First-principles data

Within PBEsol ΔSCF on r2SCAN+rVV10 geometries, a Hf atom (in C9H17HfN2; bonded to 2 N and 5 C, and to Ge of the surface) of reacted HfCp(NMe2)3 (split into C9H17HfN2 (on Ge) and C2H6N (on Si)) on clean p(2×2)-reconstructed Si0.5Ge0.5(100) surface with asymmetric dimers (areal coverage of 0.82 per square nanometer) (remark: its lab check passed, but had no case like this; one random arrangement of the alloy; its calibration, in a metal, may not carry over; other products may be lower; less sure for a transition metal in a compound) is found to have a core-level Hf 4f7/2 binding energy (from the vacuum level of the adsorbate-free surface, calibrated to one measured line) of 20.18 eV.
A surface Hf atom (bonded to 6 O, and to N of the adsorbate; 1.2 Å below the adsorbate-free surface's top heavy atom) beside intact adsorbed NF3 on hydroxylated m-HfO2(001) slab with 7.6 bridge-bonded OH per nm² of surface (areal coverage of 0.95 per square nanometer) was studied in HSE06 ΔSCF on r2SCAN+rVV10 geometries (remark: its lab check passed, but had no case like this; its calibration, in a metal, may not carry over; at best metastable, as a reacted form is lower; less sure for a transition metal in a compound), where its core-level Hf 4f7/2 binding energy (from the vacuum level of the adsorbate-free surface, calibrated to one measured line) equals 21.42 eV.
A Hf atom (bonded to 4 Br, and to 2 O of the surface) of intact adsorbed HfBr4 on hydroxylated m-ZrO2(-111) slab with 4.5 bridge-bonded OH per nm² of surface (areal coverage of 0.75 per square nanometer) was studied in r2SCAN ΔSCF on r2SCAN+rVV10 geometries (remark: its lab check passed, but had no case like this; its calibration, in a metal, may not carry over; a bond of the surface opens; less sure for a transition metal in a compound), where its core-level Hf 4f7/2 binding energy (from the vacuum level of the adsorbate-free surface, calibrated to one measured line) equals 21.58 eV.
Within r2SCAN ΔSCF on r2SCAN+rVV10 geometries, a Hf atom (in C4H12HfN2; bonded to 2 N, and to N of the surface) of the adsorbed product of the step Hf(NMe2)3* → Hf(NMe2)2* + NMe2* (earlier: Hf(NMe2)4 dissociates at its bond to NMe2) on bare TiN(100) (coverage 0.86 per nm²) (remark: its lab check passed, but had no case like this; the program warned about the relaxation's electronic state; its calibration, in a metal, may not carry over; the product may have lower forms; less sure for a transition metal in a compound) is found to have a core-level Hf 4f7/2 binding energy (from the Fermi level, calibrated to one measured line) of 14.79 eV.